{"formula": "C14H19NO5", "sg": "P-1", "xc": "r2SCAN+rVV10", "Bader volume averaged over C sites [Å3]": 8.4, "Bader volume averaged over H sites [Å3]": 6.2, "Bader volume averaged over O sites [Å3]": 15.8, "Bader volume averaged over N sites [Å3]": 11.5}
{"formula": "Pd6GaGe", "sg": "I-42m", "xc": "r2SCAN meta-GGA", "Bader volume averaged over Pd sites [Å3]": 15.7, "Bader volume averaged over Ga sites [Å3]": 11.6, "Bader volume averaged over Ge sites [Å3]": 12.7}
{"formula": "B2 YZn", "sg": "Pm-3m", "xc": "r2SCAN meta-GGA", "Bader volume averaged over Y sites [Å3]": 17.6, "Bader volume averaged over Zn sites [Å3]": 27.8}
{"formula": "In6Ga7", "sg": "R-3m", "xc": "r2SCAN meta-GGA", "Bader volume averaged over In sites [Å3]": 24.6, "Bader volume averaged over Ga sites [Å3]": 19.7}